Formula	Symmetry	Case	Functional	Remark	Substitution energy E_sub [eV]
Zr5Ge3	P6_3/mcm	Zr-site Sr (Sr_Zr) (8-fold site), 1/20 substitution	DFT-HSE06	-	3.24
Ni2In3	P-3m1	Ni-site Ta (Ta_Ni), 1/12 substitution	DFT-PBEsol	doubtful	2.28
ordered CdSe0.5Te0.5	Pmc2_1	Se-site Sb (Sb_Se), 1/8 substitution	DFT-PBEsol	-	2.04
Nb2TiMoC4	I-4m2	Hf substituting for Mo, 1 in 4	DFT-r2SCAN	-	-2.48